Calculated properties

With rev-vdW-DF2, we obtain for Al(N(CH3)2)Cp adsorbed on Al/Ru-terminated RuAl(110) (remark: an adsorbate's ring lies on the surface, and has nearly left its metal; some starts fell apart, so it may be short-lived) a shortest bond from adsorbate Al to surface Ru of 2.46 Å, a shortest bond from adsorbate Al to surface Al of 2.59 Å, a shortest bond from adsorbate N to surface Ru of 2.31 Å, a shortest bond from adsorbate C to surface Ru of 2.23 Å, a Al-N bond length within the adsorbate of 1.90 Å and a C-N bond length within the adsorbate of 1.47 Å.